Calculations on rhombohedral Ni2(BO3)(NO3) [R32, No. 155] with r2SCAN+U yield a density of 4.16 g/cm³ and an energy above competing phases of 27 meV/atom.